Simulation summary

We ran DFT-PBE on BiFeO$_2$S (space group P4mm, tetragonal) (remark: not the ground state; doubtful) and found that its density of electronic states g(E) within roughly 0.2 eV on either side of the Fermi level is 0.249 states/eV per atom and its spin polarization near E$_F$ is -33.00 %.
When TiMoC (space group P3m1) is calculated with MS2, the density of electronic states g(E) within roughly 0.2 eV on either side of the Fermi level is 0.489 states/eV per atom and the mean Fermi velocity ⟨v$_F$⟩ is 1.989 10⁵ m/s.
When Pt$_2$CuZn (space group Fm-3m, cubic) is calculated with DFT-PBEsol (remark: doubtful), the density of electronic states g(E) within roughly 0.2 eV on either side of the Fermi level is 0.173 states/eV per atom.
We ran DFT (LDA) on CsCl-type silver fluoride (-1% biaxial strain in the (001) plane) (remark: doubtful) and found that its density of electronic states g(E) within roughly 0.2 eV on either side of the Fermi level is 0.148 states/eV per atom.